Formula; Symmetry; Case; Theory; Result
Cu3Nb; I4/mmm; on the lattice of NbPd3; SOGGA; "average DOS within approximately ±0.2 eV of the Fermi level 0.923 states/eV per atom; mean magnitude of the group velocity on the Fermi surface 2.723 10⁵ m/s"
Al3ScS4F4; P3m1; -; SevenNet-0+D3(BJ) (machine-learned potential); "C44 9.03 GPa; VRH Poisson's ratio 0.299"
Al2Pt2Co; Imm2; -; LAK; theoretical Eg 0.00 eV
WTiRb2N4; I-4; +1% biaxial strain in the (001) plane; r²SCAN; theoretical min. direct gap 2.121 eV
WSc6O12; R-3; at 3 GPa; r²SCAN; volume change -1.594 %
Pt2PbGa2; P63/mmc; -; PET-MAD-S 1.6 (machine-learned potential); compression modulus 106 GPa
ScYGe2O7; C2; -; MACE-MPA-0+D3(BJ) (machine-learned potential); compression modulus 131 GPa
Pt2TiS2Se4; P3m1; -; HSEsol; theoretical Eg 0.34 eV